Simulation summary

D022 VAl3 (I4/mmm, tetragonal), biaxial ε_∥ = -0.5%, (110) plane; r²SCAN (remark: without LO-TO splitting); highest phonon wavenumber at q = 0 (without LO–TO splitting) 411 cm-1